We ran r2SCAN+rVV10 on AgGaSn2Bi4 (R3m) and found that its density is 8.55 g/cm³, its energy above competing phases is 80 meV/atom, its cohesive energy is 2.84 eV/atom and its states at Fermi level is 0.23 per eV per atom.
When GeIr2O5 (Cc) is calculated with DFT (r2SCAN), the formation energy is -1.1 eV per atom.
When Co3Mo4Ti (R-3m) (j: 0.45, double counting: fixed, kelvin: 600) is calculated with PBEsol+DMFT at 600 K with J = 0.45 eV and a fixed double counting, paramagnetic, the paramagnet's gap by DMFT is 0.0 eV, the mass enhancement by DMFT is 1.60, the electronic heat capacity coefficient γ by DMFT, per formula unit is 64.2 mJ/(mol K²), the paramagnet's largest lasting local moment along one axis by DMFT is 0.60 μB and the largest instantaneous local moment along one axis by DMFT is 1.77 μB.
When Fe2GaO6Rb3 (P222_1) is calculated with DFT (r2SCAN), the density is 4.44 g/cm³, the energy above competing phases is 10 meV/atom and the cohesive energy is 4.48 eV/atom.
We ran DFT (r2SCAN) on CaLa3Mg5 (P4/nmm) (remark: the magnetic order is undecided) and found that its largest atomic moment is 0.14 μB, its magnetisation is 0.01 T and its size of the spin polarisation at Fermi level is 2 %.
When FeHNiO6Te (P2_1) is calculated with r2SCAN+U, the density is 5.65 g/cm³.
When AlBMn3 (Pm-3m) is calculated with DFT (r2SCAN), the largest atomic moment is 2.96 μB, the magnetisation is 1.67 T, the size of the spin polarisation at Fermi level is 21 % and the lead of parallel spins over the best other order is 57 meV per magnetic atom.
When Al9Fe6Ge (P4/nmm) is calculated with DFT (r2SCAN), the density is 5.42 g/cm³, the energy above competing phases is 45 meV/atom, the cohesive energy is 4.20 eV/atom and the states at Fermi level is 0.25 per eV per atom.